Simulation summary

| Formula | Space group | Method | Result |
|---|---|---|---|
| BiMnSnO6 | Pc | r2SCAN+U | density of states at the Fermi level 0.012 per eV per atom |
| Co2Ni3 | I4/mmm | r2SCAN | number of electrons in occupied 3d states per Co atom 7.7; cobalt 3d band centre (filled states only, Fermi level at zero) -2.99 eV; number of electrons in occupied 3d states per Ni atom 8.8; nickel 3d band centre (filled states only, Fermi level at zero) -2.38 eV |